Simulation summary

We ran PBEsol ΔSCF on r²SCAN+rVV10 geometries on a surface Hf atom (bonded to 6 O, and to F of the adsorbate; 1.7 Å below the adsorbate-free surface's top heavy atom; one of 2 alike) beside reacted ClF3 (split into ClF2 (on Hf) and F (on Hf)) on hydroxylated (-111) face of monoclinic-phase HfO2 bearing 2.3 terminal and 2.3 bridging OH groups per square nanometer (surface coverage 0.76 nm⁻²) (remark: its lab check passed, but had no case like this; other products may be lower; less sure for a transition metal in a compound) and found that its XPS chemical shift of Hf 4f7/2 from the substrate component is 0.17 eV.